DFT results

Calculations on Nb in place of one Si atom in the top plane of the Si-terminated tetragonal MoSi2(112) surface with r2SCAN+rVV10 on rescaled rev-vdW-DF2 geometries (remark: the same calculation in rev-vdW-DF2 missed its lab check on pure metals) yield a Nb-for-Si substitution energy vs. solid niobium and silicon of 1.16 eV and a solute segregation energy (zero at the corresponding site 4.4 Å deep, negative where this site is more stable) of -0.51 eV.
With r2SCAN+rVV10 on rescaled rev-vdW-DF2 geometries, we obtain for substitutional As at a top-layer Si site of the Si-terminated C54-TiSi2(111) surface (axes a < b < c) (remark: the same calculation in rev-vdW-DF2 missed its lab check on pure metals; the clean surface is partly reconstructed) a formation energy of substitutional As at the Si site relative to AsH3(g) − 3/2 H2(g) and Si(s) of -1.32 eV and a solute segregation energy (zero at the corresponding site 4.4 Å deep, negative where this site is more stable) of -0.76 eV.